DFT results

## SF₆ adsorbed on H-terminated Si(100)-(2×1) with one H per dimer atom, associative (non-dissociative) adsorption at 0.85 nm⁻²
r²SCAN+rVV10 results
remark: at best metastable, as a reacted form is lower in r2SCAN+rVV10
net charge of the adsorbed species by Bader partitioning: -0.04 e
vacuum level shift ΔE_vac due to adsorption: -0.04 eV

## Rh(CH₂CHCH₂) adsorbed on the Rh(111) surface
rev-vdW-DF2 results
net charge of the adsorbed species by Bader analysis: 0.18 e
work function shift on adsorption at 1 adsorbate per 1.01 nm²: -0.79 eV
largest harmonic frequency of the adsorbed species: 3114 1/cm

## HCl adsorbed on α-quartz SiO2(0001) with 9.7 F per nm², coverage 0.70 per nm², intact
r²SCAN+rVV10 results
net charge of the adsorbed species by Bader partitioning: 0.02 e
vacuum level shift ΔE_vac due to adsorption: 0.06 eV

## H₂ on the Ni/Si-terminated (111) surface of NiSi at an initial H coverage of 5.2 atoms nm⁻², slab cell with a surface area of 1.16 nm²
rev-vdW-DF2 results
remark: the search may have missed a lower arrangement of the layer
net charge of the adsorbed species by Bader analysis: 0.00 e
work function change upon adsorption, ΔΦ: -0.21 eV
largest harmonic frequency of the adsorbed species: 3104 1/cm